First-principles data

Nb2SiSe4 (space group P21/c, #14); r²SCAN+rVV10; exfoliation energy per unit area 20.2 meV/Å²; E_exf 67 meV atom⁻¹; ionization potential of the 2D sheet 4.96 eV; electron affinity of the monolayer 4.46 eV
YUSe4 (space group C2/m, #12); r²SCAN+rVV10; exfoliation energy per unit area 15.1 meV/Å²; E_exf 74 meV atom⁻¹; exfoliation energy E_exf referenced to a more stable stacking sequence 15.5 meV/Å²
Cs(NH3)2Se (space group Cmcm, #63); r²SCAN+rVV10; exfoliation energy per unit area 34.9 meV/Å²; E_exf 86 meV atom⁻¹; exfoliation energy without layer relaxation 44.4 meV/Å²; Φ_monolayer 1.77 eV; overall nucleus-to-nucleus thickness of the 2D sheet 5.71 Å
CrAmO6 (space group C2, #5); r²SCAN+rVV10; exfoliation energy per unit area 17.8 meV/Å²; E_exf 57 meV atom⁻¹; exfoliation energy E_exf referenced to a more stable stacking sequence 19.1 meV/Å²; ionization potential of the 2D sheet 8.18 eV
Cd(H2PO3)2·H2O (space group P-1, #2); r²SCAN+rVV10; exfoliation energy per unit area 33.3 meV/Å²; E_exf 51 meV atom⁻¹; exfoliation energy without layer relaxation 74.1 meV/Å²; ionization potential of the 2D sheet 6.77 eV
HoBiI6 (space group C2, #5); r²SCAN+rVV10 (remark: 4f levels left out); exfoliation energy per unit area 11.3 meV/Å²; E_exf 69 meV atom⁻¹; exfoliation energy E_exf referenced to a more stable stacking sequence 11.6 meV/Å²; ionization potential of the 2D sheet 6.78 eV
Zr2VTe6 (space group C2/m, #12); r²SCAN+rVV10; exfoliation energy per unit area 21.8 meV/Å²; E_exf 96 meV atom⁻¹; exfoliation energy E_exf referenced to a more stable stacking sequence 22.1 meV/Å²; monolayer DOS at EF 0.21 per eV per atom; Φ_monolayer 5.30 eV
Ca4O3(OH)2 (space group P-3m1, #164); r²SCAN+rVV10; exfoliation energy per unit area 35.6 meV/Å²; E_exf 33 meV atom⁻¹; ionization potential of the 2D sheet 4.34 eV; electron affinity of the monolayer 0.59 eV; overall nucleus-to-nucleus thickness of the 2D sheet 12.52 Å
SrIrSi (space group P4/nmm, #129); r²SCAN+rVV10; exfoliation energy per unit area 54.1 meV/Å²; E_exf 151 meV atom⁻¹; monolayer DOS at EF 0.84 per eV per atom; Φ_monolayer 2.69 eV; overall nucleus-to-nucleus thickness of the 2D sheet 5.24 Å
CdIn2I2Br2 (space group C2/m, #12); r²SCAN+rVV10; exfoliation energy per unit area 16.2 meV/Å²; E_exf 81 meV atom⁻¹; ionization potential of the 2D sheet 5.77 eV
CaSb2Te4 (space group R-3m, #166); r²SCAN+rVV10; exfoliation energy per unit area 18.9 meV/Å²; E_exf 44 meV atom⁻¹; ionization potential of the 2D sheet 5.28 eV
InSiTe3 (space group P-31m, #162); r²SCAN+rVV10; exfoliation energy per unit area 16.7 meV/Å²; E_exf 72 meV atom⁻¹; ionization potential of the 2D sheet 5.51 eV
PtSe2 (space group R-3m); r²SCAN+rVV10; exfoliation energy per unit area 20.1 meV/Å²; E_exf 79 meV atom⁻¹; exfoliation energy E_exf referenced to a more stable stacking sequence 22.1 meV/Å²
PbO (space group Aem2, #39); r²SCAN+rVV10; exfoliation energy per unit area 22.7 meV/Å²; E_exf 70 meV atom⁻¹; ionization potential of the 2D sheet 5.09 eV
NbHSe2 (space group R3m, #160); r²SCAN+rVV10; exfoliation energy per unit area 21.7 meV/Å²; E_exf 55 meV atom⁻¹; ionization potential of the 2D sheet 6.47 eV; electron affinity of the monolayer 4.00 eV
SnSbSe3 (space group P21/m, #11); r²SCAN+rVV10; exfoliation energy per unit area 20.6 meV/Å²; E_exf 57 meV atom⁻¹; exfoliation energy E_exf referenced to a more stable stacking sequence 21.1 meV/Å²; monolayer DOS at EF 0.47 per eV per atom; Φ_monolayer 5.22 eV
Ba4O3 (space group R-3m); r²SCAN+rVV10; exfoliation energy per unit area 68.2 meV/Å²; E_exf 130 meV atom⁻¹; monolayer DOS at EF 0.39 per eV per atom; Φ_monolayer 3.54 eV; overall nucleus-to-nucleus thickness of the 2D sheet 9.24 Å
LiY(BH4)4 (space group P-42m, #111); r²SCAN+rVV10; exfoliation energy per unit area 7.7 meV/Å²; E_exf 13 meV atom⁻¹; exfoliation energy E_exf referenced to a more stable stacking sequence 8.1 meV/Å²; ionization potential of the 2D sheet 8.41 eV
C16H12CoN2O6 (space group P21/c, #14); r²SCAN+rVV10; exfoliation energy per unit area 36.8 meV/Å²; E_exf 24 meV atom⁻¹; ionization potential of the 2D sheet 7.85 eV; electron affinity of the monolayer 6.14 eV; net magnetic moment of the monolayer 3 μB per formula unit
Rh2S2IBr (space group Cm, #8); r²SCAN+rVV10; exfoliation energy per unit area 17.9 meV/Å²; E_exf 68 meV atom⁻¹; ΔV_vac across the monolayer 0.51 eV; overall nucleus-to-nucleus thickness of the 2D sheet 3.13 Å
BaZn (space group P63/mmc, #194); r²SCAN+rVV10; exfoliation energy per unit area 27.2 meV/Å²; E_exf 127 meV atom⁻¹; monolayer DOS at EF 0.46 per eV per atom; Φ_monolayer 2.40 eV; overall nucleus-to-nucleus thickness of the 2D sheet 4.07 Å
GaRhF6 (space group C2/m, #12); r²SCAN+rVV10; exfoliation energy per unit area 19.3 meV/Å²; E_exf 56 meV atom⁻¹; ionization potential of the 2D sheet 7.87 eV; electron affinity of the monolayer 5.60 eV
TlBeSbCl6 (space group P3, #143); r²SCAN+rVV10; exfoliation energy per unit area 25.4 meV/Å²; E_exf 114 meV atom⁻¹; exfoliation energy without layer relaxation 53.4 meV/Å²; ΔV_vac across the monolayer 2.14 eV
Bi2Ge2S5 (space group P-3m1, #164); r²SCAN+rVV10; exfoliation energy per unit area 17.5 meV/Å²; E_exf 26 meV atom⁻¹; ionization potential of the 2D sheet 5.92 eV
SrCaCuZn (space group R3m, #160); r²SCAN+rVV10; exfoliation energy per unit area 45.3 meV/Å²; E_exf 179 meV atom⁻¹; exfoliation energy E_exf referenced to a more stable stacking sequence 45.8 meV/Å²; monolayer DOS at EF 0.77 per eV per atom; ΔV_vac across the monolayer 0.11 eV
Hg(PF6)I (space group P1); r²SCAN+rVV10; exfoliation energy per unit area 24.4 meV/Å²; E_exf 66 meV atom⁻¹; exfoliation energy without layer relaxation 38.3 meV/Å²; ΔV_vac across the monolayer 2.76 eV
ThS2Br2 (space group P-1, #2); r²SCAN+rVV10; exfoliation energy per unit area 11.9 meV/Å²; E_exf 56 meV atom⁻¹; ionization potential of the 2D sheet 6.44 eV
CuAlSe2 (space group P-4m2); r²SCAN+rVV10; exfoliation energy per unit area 17.9 meV/Å²; E_exf 67 meV atom⁻¹; ionization potential of the 2D sheet 5.30 eV; electron affinity of the monolayer 3.14 eV; overall nucleus-to-nucleus thickness of the 2D sheet 3.05 Å
BiBrCl4 (space group C2/c, #15); r²SCAN+rVV10; exfoliation energy per unit area 7.3 meV/Å²; E_exf 24 meV atom⁻¹; exfoliation energy E_exf referenced to a more stable stacking sequence 10.2 meV/Å²; ionization potential of the 2D sheet 7.57 eV
AgNb2S4 (space group P3m1, #156); r²SCAN+rVV10; exfoliation energy per unit area 24.9 meV/Å²; E_exf 35 meV atom⁻¹; exfoliation energy E_exf referenced to a more stable stacking sequence 27.2 meV/Å²; monolayer DOS at EF 0.36 per eV per atom; Φ_monolayer 5.97 eV
TlTeF5 (space group Pnma); r²SCAN+rVV10; exfoliation energy per unit area 22.6 meV/Å²; E_exf 45 meV atom⁻¹; ionization potential of the 2D sheet 7.70 eV
SnGeO3 (space group R-3, #148); r²SCAN+rVV10; exfoliation energy per unit area 16.5 meV/Å²; E_exf 35 meV atom⁻¹; ionization potential of the 2D sheet 5.93 eV